First-principles data

According to DFT-PBEsol, Sb at the Σ19 (116) symmetric tilt grain boundary about [1-10] in bcc Mo (Γ = 1/0.61 atoms/nm²) (remark: only its sign in r2SCAN was checked against measurements) has a Rice-Wang change in the work of separation per solute atom (negative if embrittling) (solute left where the cleavage finds it) of -1.31 eV.
According to HSE06 on r²SCAN geometries, an O atom (bonded to 3 Zn; to 1 In and 3 Zn without the defect; 2.66 Å from the defect) at an O vacancy holding two H (charge 0; as two H on metals; the missing O was bonded to 3 In and 1 Zn; nearest metals In at 2.0 Å, Zn at 2.3 Å, In at 2.5 Å, In at 2.5 Å and Zn at 2.6 Å) in non-crystalline In–Ga–Zn oxide with [In]:[Ga]:[Zn] = 2:1:3 (remark: such values missed their lab check; a learned potential made the glass) has a quadrupole coupling C_Q of ¹⁷O of 3.99 MHz.
At the r²SCAN+rVV10 level, an m-HfO2 (-111) slab in vacuum (P21/c, 6 cation layers) (adsorbate 2 H2O on each face, 2 Gd on Hf site(s) and 1 O vacancy per 44 Å² surface cell, dopants centred in the film) (remark: not checked against measurements) shows a solution energy (taking up bixbyite Gd2O3 and giving off monoclinic HfO2) of 0.811 eV per Gd.
According to harmonic transition-state theory on rev-vdW-DF2, the reaction H2O2* → 2 OH* on Ir(111) precovered with 1.9 (EtCp) per nm² (1.61 nm² cell) (remark: this method missed its lab check on clean surfaces' barriers; any barrier to entering the layer is left out) has a log10 of the reaction probability per collision from the gas (300 °C, if the layer doesn't block it) of 0.0.
At the DFT (r2SCAN) level, interstitial H near the HfO2/GaAs(110) interface (1.7 Å into the amorphous HfO2 from interface 2, the lower (110) face of GaAs against HfO2, bonded to 1 O at charge +1, bonded to 1 Ga + 1 Hf at charge -1) (remark: one site in one model; shallow levels aren't counted; its depth differs with its charge) shows a stable charge with the Fermi level at the VBM of GaAs of 1 e and a stable charge with the Fermi level at the CBM of GaAs of -1 e.
At the HSE06 on r²SCAN geometries level, an O atom (bonded to 1 In, 2 Ga and 1 Zn; to 1 In, 1 Ga and 1 Zn without the defect; 2.48 Å from the defect) at an O vacancy holding one H (charge -1; as H on metal; the missing O was bonded to 1 In, 1 Ga and 1 Zn; nearest metals Ga at 1.5 Å, In at 1.8 Å, Zn at 2.3 Å, In at 3.4 Å and Ga at 3.6 Å) in non-crystalline In–Ga–Zn oxide with [In]:[Ga]:[Zn] = 1:4:1 (remark: such values missed their lab check; a learned potential made the glass; metals trap two of the electrons, and in HSE06 such forms are almost never as stable as charge +1) shows a quadrupole coupling C_Q of ¹⁷O of -3.51 MHz.
According to LC-ωPBE-D3(BJ)/SMD//B3LYP-D4, the reaction of neutral HF with SiF3-CH2F in water that breaks the Si-C bond (cluster model of an as-made or post-plasma low-k film) (3 extra explicit H2O, [etchant] = 1 M, associative pathway) (remark: this method missed its lab check) has a Gibbs energy barrier at 25 °C (largest rise from the reactants or any minimum reached first, even off the path) of 130.4 kJ/mol and a log10 of the Eyring rate per bond in s⁻¹ (25 °C, 1 mol/L of etchant) of -10.0.
At the HSE06-D3(BJ)//r²SCAN+rVV10 level, a neutral As atom on N's site in AlN(10-10) surface without adsorbates (1.23 nm² surface cell) (remark: r2SCAN+rVV10 missed its lab check) shows a segregation energy from the sixth atomic layer to the top atomic layer (negative if favourable) of -3.81 eV, a segregation energy from the sixth atomic layer to the second atomic layer (negative if favourable) of -1.30 eV and a segregation energy from the sixth atomic layer to the fourth atomic layer (negative if favourable) of -0.10 eV.
According to hybrid DFT (HSE06), V_O+H near the interface of the HfO2/SiO2/Si(001) stack (model 2) (depth 2.6 Å into a-SiO2 above interface 1, the upper Si(001) face) (remark: one site in one model; shallow levels aren't counted) has a stable charge with the Fermi level at the VBM of Si of 1 e and a stable charge with the Fermi level at the CBM of Si of -1 e.
According to PBEsol on HSE06 geometries, a pair made of Au on a lattice site and an interstitial Na atom (Au_Si–Na_i) in Si (charge +1, spin 1/2, about Cs symmetry, nucleus: Si with 3 Si at 2.28 to 2.47 Å, 1 Au at 2.49 Å and 1 Na at 2.57 Å, 3.84 Å from the atom with the most spin) (remark: the ground state is unsure; rough, as it's sensitive to the k-mesh; the isotropic part lacks core polarization) has an isotropic ²⁹Si hyperfine coupling a of 6.30 MHz and an axial ²⁹Si hyperfine coupling b (A∥ = a + 2b) of 0.76 MHz.
At the DFT (r2SCAN) level, an O atom (bonded to 1 In, 2 Ga and 1 Zn; 2.59 Å from the defect) at an O vacancy holding one H (charge -1; as H on metal; the missing O was bonded to 2 Ga and 2 Zn; nearest metals Ga at 1.6 Å, Zn at 1.7 Å, Zn at 2.0 Å, Ga at 2.5 Å and Zn at 3.4 Å) in a-InGaZnO4 (cooling rate 3 K/ps) (remark: such values missed their lab check; a learned potential made the glass; it may ionize in a larger cell; metals trap two of the electrons, and in HSE06 such forms are almost never as stable as charge +1) shows a quadrupole coupling C_Q of ¹⁷O of -4.10 MHz and a field-gradient asymmetry η of 0.53.
At the r²SCAN+rVV10//rev-vdW-DF2 level, the reaction Rh(acac)(cod)* → Rh(cyclo[CCH2CH2CHCHCH2CH2CH])(acac)* + H* on Rh(211) precovered with 5.6 CH3 per nm² (1.78 nm² cell, acac: acetylacetonate, cod: 1,5-cyclooctadiene) (remark: the same calculation in rev-vdW-DF2 missed its lab check on clean surfaces' barriers; the clean surface was searched harder than the layer; the slab's lower magnetic state isn't used; it binds differently on the clean surface) shows an energy of the transition state less that on the clean surface, both relative to the gas of 2.73 eV.
At the HSE06 (relaxed in HSE06) level, O_i in a-In-Ga-O (In:Ga = 1:1) (where the defect of charge 0 is a peroxide species, first O coordinated to Ga at 1.91 Å and In at 2.38 Å, second to In at 2.12 and 2.13 Å) (remark: a learned potential made the glass; not checked against measurements, and a related check on crystals missed; the RPA puts such levels lower in energy; one site in one model) shows a transition level below conduction band (0/-2) of 0.73 eV.
At the DFT (r2SCAN) level, an In atom (bonded to 5 O; to 6 O without the defect; 2.28 Å from the defect) at an O vacancy (charge +2; the missing O was bonded to 2 In and 1 Ga; nearest metals Ga at 2.1 Å, In at 2.3 Å, In at 2.4 Å, In at 3.4 Å and In at 3.6 Å) in a-InGaO (In:Ga = 2:1) (remark: not checked against measurements; a learned potential made the glass; without the cell's charged background, about 0.2 eV higher per unit of positive charge; with the core hole its sign may differ) shows an initial-state In 1s binding-energy shift (relative to its element's mean in the defect-free film) of 0.06 eV and an initial-state In 1s binding-energy shift (relative to the same atom without the defect) of -0.14 eV.
According to hybrid DFT (HSE06), a pair made of a C dopant on a B site and a B vacancy defect (C_B–Vac_B) in c-BN (charge +1, spin 3/2, about Cs symmetry, nucleus: B with 4 N at 1.53 to 1.58 Å, 1.53 Å from the atom with the most spin) (remark: in a test radical the isotropic part was over 25% off the all-electron value) has a principal ¹¹B hyperfine value (smallest in size) of -4.48 MHz, a principal ¹¹B hyperfine value (middle in size) of -7.37 MHz, a principal ¹¹B hyperfine value (largest in size) of -8.12 MHz and a core-polarization part of the isotropic ¹¹B hyperfine coupling of 0.57 MHz.
According to harmonic transition-state theory on r²SCAN+rVV10//rev-vdW-DF2, the reaction Al(acac)Cl* → Al(acac)* + Cl* on Al-terminated Ni2Al3(10-11) (acac: acetylacetonate) (remark: the same calculation in rev-vdW-DF2 missed its lab check on barriers; the saddle has no imaginary mode on a rigid slab) has a log10 of the forward rate constant in s⁻¹ (200 °C) of 5.4, a log10 of the forward rate constant in s⁻¹ (300 °C) of 6.7, a log10 of the forward rate constant in s⁻¹ (400 °C) of 7.5 and a log10 of the backward rate constant in s⁻¹ (300 °C, per site at unit coverages) of 9.5.
According to r²SCAN on r²SCAN+rVV10 geometries, a surface Hf atom (bonded to 4 O and 2 F, and to O of the adsorbate; 1.0 Å below the adsorbate-free surface's top heavy atom) beside intact adsorbed iPrOH on fluorinated monoclinic HfO2(001) with 7.6 × 10¹⁴ bridging F atoms/cm² (adsorbed at an areal density of 0.95/nm²) (remark: one of several forms of this termination; the surface is metastable, as it has a lower form) has a Bader charge of Hf (ground state) of 2.68 e and a Bader charge of Hf (with the core hole, counting its charge) of 2.85 e.
According to transition-state theory on PBEsol with r²SCAN+rVV10's prefactor, an isolated Ru adatom on a pseudomorphic Zn monolayer on Cu(100) (remark: not checked against measurements; the adatom is metastable, as it's lower once it enters or rearranges the surface; the adatom is partly embedded, or the surface buckles under it; functionals disagree on its spin; the added element's arrangement is assumed) has a rate per path of hopping in the easiest direction (25 °C) of 550 s⁻¹, a rate per path of hopping in the easiest direction (100 °C) of 52000 s⁻¹, a rate per path of hopping in the easiest direction (250 °C) of 9.1e+06 s⁻¹ and a rate per path of hopping in the easiest direction (400 °C) of 1.6e+08 s⁻¹.
According to hybrid DFT (HSE06), a pair made of a Hf dopant on an Al site and an interstitial H atom (Hf_Al–H_i) in AlN (charge +1, spin 1/2, about Cs symmetry, nucleus: Al with 4 N at 1.88 to 1.90 Å, 3.91 Å from the atom with the most spin, mean of 2 alike) (remark: this charge is never the stable one; the isotropic part lacks core polarization) has a principal ²⁷Al hyperfine value (smallest in size) of 22.0 MHz, a principal ²⁷Al hyperfine value (middle in size) of 22.1 MHz and a principal ²⁷Al hyperfine value (largest in size) of 31.6 MHz.
At the r²SCAN+rVV10 on rev-vdW-DF2 geometries level, an ordered monolayer of the phosphonic acid C6H6F9O3P (R-PO(OH)2 → RPO3H* + H*, R = 1H,1H,2H,2H-perfluorohexyl, H* on a surface anion) on clean TiO2 anatase (101) (remark: not checked against measurements; a small difference, which magnifies errors) shows a reaction energy per added molecule (on going from 2.07 to 2.58 per nm², negative if favourable) of -3.5 eV and a reaction energy per added molecule (on going from 2.58 to 3.45 per nm², negative if favourable) of -2.5 eV.
According to r²SCAN+rVV10 on rev-vdW-DF2 geometries, an ordered monolayer of the silanetriol C8H20O3Si (O-H* + R-Si(OH)3 → O-Si(OH)2R* + H2O, R = octyl) on hydroxylated monoclinic ZrO2(-111), with 4.5 bridging OH per nm² (4.51 molecules per nm², 2 per cell) (remark: not checked against measurements; the silanes aren't cross-linked; includes a rearrangement of the surface) has a reaction energy per molecule (from the uncoated surface and the gas, negative if favourable) of -1.68 eV.
At the PBEsol on r²SCAN+rVV10 geometries level, a shorted capacitor of tetragonal (P4mm) PbTiO3 (001) between Ir(001) electrodes (16 cation planes thick, ending in TiO2 below and PbO above, fcc Ir strained to fit the film, abrupt single-domain model, polarized away from the top interface) (remark: not checked against measurements; carriers spilled into the film in r2SCAN+rVV10, so barriers and fields reflect a pinned band edge, not the interface) shows an out-of-plane electric field in the film (negative if it opposes the polarization) of -3.5 MV/cm.
At the DD-PBE0 on HSE06 geometries level, an Ag dopant on an In site (Ag_In) in bixbyite In2O3 in Ia-3 (charge +1, spin 1/2, on the In site with 6 O at a mean 2.18 Å, about Ci symmetry, nucleus: In with 6 O at 2.13 to 2.22 Å, 3.87 Å from the atom with the most spin, mean of 2 alike) shows a net spin on the atom (in its Voronoi cell) of 0.000 electrons.
At the r²SCAN+rVV10 level, tetragonal (P42/nmc) HfO2 co-doped with 3.12 at.% Sr and 6.25 at.% Nb (cation basis) (0 GPa, Hf29Nb2SrO64 quasirandom supercell, single configuration) (remark: the tetragonal cell is distorted, and is tetragonal only on average) shows a mean Bader charge of Nb of 2.87 e, a mean Bader charge of Hf of 2.74 e, a mean Bader charge of Sr of 1.59 e and a mean Bader charge of O of -1.36 e.